chalcopyrite silver gallium selenide, (110) surface plane, 8.4 Å film by SCAN (remark: doubtful: it includes the strain energy of another functional's geometry) => E_surf 0.34 J/m²
PbSiGe2 [No. 31], (100) surface plane, 8.4 Å film by PBE => average nearest-neighbor distance 2.512 Å, geometric slab thickness excluding atomic radii 7.372 Å, minimum interatomic distance 2.397 Å
Al2NP [R3m] by PBE => average volume per atom 15.3 Å³ per atom
Ga3AlN4 [Pm] by PBEsol => average distance from Ga to its 4 nearest neighbors 1.946 Å
ordered Hg0.25Cd0.75S0.75Se0.25 [No. 156], neutral cadmium self-interstitial, 32-atom cell by PBEsol => calculated energy of the lowest unoccupied state relative to the highest occupied state 0.000 eV
HfWN2 [No. 187], (11-20) surface plane, 7.3 Å film by PBEsol => DOS near EF (about ±0.2 eV) 0.547 states/eV per atom
Nb3V2N5 [No. 38] by PBE => DOS near EF (about ±0.2 eV) 0.153 states/eV per atom
nickel cobalt sulfide [No. 141], neutral cobalt vacancy, 28-atom cell by PBE => DOS near EF (about ±0.4 eV) 0.638 states/eV per atom